C8H6N2O2Te4 in P-1 ((010) plane strained biaxially by -1%) was studied in r2SCAN+D3(BJ), where its volume equals 14.4 Å³/atom.
Within vdW-DF2, RuFe3Zn4 in P4/mmm is found to have a volume of 14.2 Å³/atom.